Simulation summary

We ran DFT-PBE on ZrGe₃O₈ (#65) (in the unit cell of ZrTi₃O₈) and found that its theoretical smallest direct gap is 1.056 eV.
When CaCdCo₄O₈ (#216) (biaxially strained by -1% in the (001) plane) is calculated with mBJ (remark: doubtful), the theoretical smallest direct gap is 0.207 eV.
When Cd₂SeTe (#156) (-1.5% (11-20) biaxial strain, out-of-plane dimension fixed) is calculated with DFT (r2SCAN), the theoretical smallest direct gap is 0.778 eV.
When Ge₂OF₂ (#12) is calculated with mBJ, the theoretical smallest direct gap is 4.114 eV.